{"formula": "amorphous InGaZnO₄ generated with a cooling rate of 3 K/ps", "case": "O atom (of a hydroxyl; neighbours Ga at 1.84 Å (which has 4 O), Zn at 2.02 Å (5 O); H at 0.983 Å; 0.98 Å from the defect) at interstitial H (charge +1; as a hydroxyl; nearest metals Ga at 2.4 Å, Zn at 2.5 Å, In at 2.9 Å, Zn at 3.0 Å and Ga at 3.3 Å), 1 eV smearing, energy calibration from the experimental ZnO peak position", "xc": "r²SCAN with a full core hole", "remark": "such values missed their lab check; a learned potential made the glass", "O K-edge absorption threshold (taken at a cross-section of 0.25 Mb) [eV]": 533.95, "centroid energy of the O K-edge absorption spectrum between 528 and 548 eV [eV]": 539.63, "O K-edge NEXAFS peak position (1st of 2) [eV]": 537.0, "position of the 2nd of 2 oxygen K-edge absorption peaks [eV]": 545.2}